Simulation summary

Compound & Case & Method & Remark & Result \\
\hline
amorphous InZnO_x (In/Zn = 5/1) & Zn atom (bonded to 4 O; 3.84 Å from the defect) at an O vacancy (charge 0; the missing O was bonded to 3 In and 1 Zn; nearest metals In at 2.1 Å, Zn at 2.1 Å, In at 2.1 Å, In at 2.4 Å and In at 3.8 Å) & HSE06 on r²SCAN geometries & such values missed their lab check; a learned potential made the glass; it may ionize in a larger cell & C_Q(⁶⁷Zn) -22.9 MHz \\
monoclinic (P21/c) Hf0.75Zr0.25O2 with Sc on 12.5% of the cation sites and compensating vacancies on 3.12% of the O sites & stress-free, one quasi-random Hf21Zr7Sc4O62 cell & r²SCAN+rVV10 & - & effective coordination number of O 3.4; average bond length l$_{av}$ of O 2.124 Å \\